formula, case, method, saddle-point distance R(O···Si) of the bond formed in the reaction [Å], saddle-point distance R(H···Si) of the bond formed in the reaction [Å], TS bond length of the scissile O-H bond [Å], TS imaginary frequency (lower bound) [cm-1]
adsorbate-free Si(001)-(2 × 1), "reaction H2O(g) → OH* + H* (dissociative adsorption) at facing atoms of two dimer rows (bare Si and bare Si), simulation box cross-sectional area: 2.36 nm2", r²SCAN+rVV10, 1.84, 1.92, 1.32, 1388